Pm-3m BaMoO3(110) on a F-43m ZnSe(110) substrate by r2SCAN+rVV10 with HSE06 band edges (remark: this method failed a lab check: a barrier's change between two metals on one substrate) -> electron Schottky barrier 0.572 eV, hole Schottky barrier 1.77 eV
Pmc21 AlGaN2(010) [wurtzite (10-10)] on top of C2/c ZnSiO3(100) by r2SCAN+rVV10 with HSE06 band edges -> valence band offset of AlGaN2 with respect to ZnSiO3 1.31 eV, conduction band offset of AlGaN2 with respect to ZnSiO3 0.147 eV
LaBN2 (P-1, no. 2) by r2SCAN meta-GGA -> volumetric mass density 5.78 g/cm3, formation energy ΔEcp relative to the most competing phases -12 meV atom⁻¹, atomization energy per atom 6.49 eV atom⁻¹
Fm-3m KI(100) on top of I4/mmm Ca2ZnN2(001) by r2SCAN+rVV10 with HSE06 band edges -> valence band offset of KI with respect to Ca2ZnN2 -2.98 eV, conduction band offset of KI with respect to Ca2ZnN2 0.137 eV
ZnCdOS (Pca21, no. 29) by r2SCAN meta-GGA -> compression modulus 89 GPa
P-3m1 SrMg2Sb2(10-11) on top of R-3m Ba3V2O8(01-15) by r2SCAN+rVV10 with HSE06 band edges -> valence band offset of SrMg2Sb2 with respect to Ba3V2O8 4.39 eV, conduction band offset of SrMg2Sb2 with respect to Ba3V2O8 0.338 eV
Fm-3m TiN(100) on a P4/nmm LiOH(001) substrate by r2SCAN+rVV10 with HSE06 band edges (remark: this method failed a lab check: a barrier's change between two metals on one substrate) -> electron Schottky barrier 1.81 eV, hole Schottky barrier 4.38 eV
Cmcm InPO4(010) on P42/mnm TiO2(101) by r2SCAN+rVV10 -> work of interfacial separation 0.854 J/m^2, shortest nearest-neighbour distance across the interface 1.89 Å, interfacial dipole 1.59 eV
Cu/ZnSe(110) Schottky junction by r2SCAN meta-GGA -> areal energy density of the interface 1.22 J/m^2
film of Fm-3m LiF(100) on F-43m CdTe(110), lattice match 2 by r2SCAN+rVV10 -> work of interfacial separation 0.154 J/m^2, shortest nearest-neighbour distance across the interface 3.23 Å, interfacial dipole -0.181 eV
film of P63/mmc Tb(0001) on Fm-3m TbTe(100) by r2SCAN+rVV10 -> work of interfacial separation 1.65 J/m^2, shortest nearest-neighbour distance across the interface 3.13 Å, contact potential difference V_CPD 0.0712 eV
Ta(110)/HfO2(001) (baddeleyite structure) by r2SCAN+rVV10 (remark: this method failed a lab check: a work of adhesion's change between two substrates) -> work of separation (WoS) 2.44 J/m^2, work of adhesion Wad (at most 2γ_metal) 2.44 J/m^2, θc 98.4 deg